trigonal Mg$_{7}$Ag$_{2}$Ga (No. 156) by r2SCAN meta-GGA -> Drude plasma energy ħΩ_p 5.57 eV, Fermi velocity v$_{F}$ (rms) 8.50 ×10⁵ m/s, ρ$_{0}$ × λ 14.5 ×10⁻¹⁶ Ω m², minimum plasma frequency 4.61 eV, maximum Drude plasma frequency 5.99 eV, product of bulk resistivity and mean free path (ρ$_{0λ}$) along the optimal axis 12.8 ×10⁻¹⁶ Ω m²
monoclinic Au$_{6}$Zn$_{3}$Ga (No. 11) by r2SCAN meta-GGA -> Drude plasma energy ħΩ_p 6.21 eV, Fermi velocity v$_{F}$ (rms) 9.75 ×10⁵ m/s, ρ$_{0}$ × λ 13.1 ×10⁻¹⁶ Ω m², minimum plasma frequency 5.19 eV, maximum Drude plasma frequency 7.36 eV, product of bulk resistivity and mean free path (ρ$_{0λ}$) along the optimal axis 9.89 ×10⁻¹⁶ Ω m²
monoclinic Sc$_{2}$Zr$_{3}$Al$_{3}$ (No. 6) by r2SCAN meta-GGA -> Drude plasma energy ħΩ_p 1.73 eV, Fermi velocity v$_{F}$ (rms) 1.96 ×10⁵ m/s, ρ$_{0}$ × λ 34.8 ×10⁻¹⁶ Ω m², minimum plasma frequency 1.51 eV, maximum Drude plasma frequency 1.96 eV, product of bulk resistivity and mean free path (ρ$_{0λ}$) along the optimal axis 28.4 ×10⁻¹⁶ Ω m²
Mn2InC (P63/mmc) by r2SCAN meta-GGA -> Drude plasma energy ħΩ_p 2.67 eV, Fermi velocity v$_{F}$ (rms) 3.62 ×10⁵ m/s, ρ$_{0}$ × λ 28.6 ×10⁻¹⁶ Ω m², minimum plasma frequency 2.06 eV, maximum Drude plasma frequency 2.93 eV, product of bulk resistivity and mean free path (ρ$_{0λ}$) along the optimal axis 23.9 ×10⁻¹⁶ Ω m²
ScTiB3 (Cmcm) by r2SCAN meta-GGA -> Drude plasma energy ħΩ_p 4.24 eV, Fermi velocity v$_{F}$ (rms) 4.53 ×10⁵ m/s, ρ$_{0}$ × λ 13.0 ×10⁻¹⁶ Ω m², minimum plasma frequency 2.65 eV, maximum Drude plasma frequency 5.52 eV, product of bulk resistivity and mean free path (ρ$_{0λ}$) along the optimal axis 7.60 ×10⁻¹⁶ Ω m²
trigonal Ti$_{5}$V$_{7}$ (No. 164) by r2SCAN meta-GGA -> Drude plasma energy ħΩ_p 1.52 eV, Fermi velocity v$_{F}$ (rms) 1.05 ×10⁵ m/s, ρ$_{0}$ × λ 24.9 ×10⁻¹⁶ Ω m², minimum plasma frequency 1.19 eV, maximum Drude plasma frequency 1.66 eV, product of bulk resistivity and mean free path (ρ$_{0λ}$) along the optimal axis 21.6 ×10⁻¹⁶ Ω m²
orthorhombic Ba$_{2}$AgTe (No. 63) by r2SCAN+rVV10 -> Drude plasma energy ħΩ_p 2.34 eV, Fermi velocity v$_{F}$ (rms) 3.30 ×10⁵ m/s, ρ$_{0}$ × λ 34.6 ×10⁻¹⁶ Ω m², minimum plasma frequency 0.83 eV, maximum Drude plasma frequency 3.08 eV, product of bulk resistivity and mean free path (ρ$_{0λ}$) along the optimal axis 21.8 ×10⁻¹⁶ Ω m²
pentlandite-type Co$_{9}$Se$_{8}$ by r2SCAN meta-GGA -> Drude plasma energy ħΩ_p 1.50 eV, Fermi velocity v$_{F}$ (rms) 1.67 ×10⁵ m/s, ρ$_{0}$ × λ 39.9 ×10⁻¹⁶ Ω m², current spin polarisation P 6 %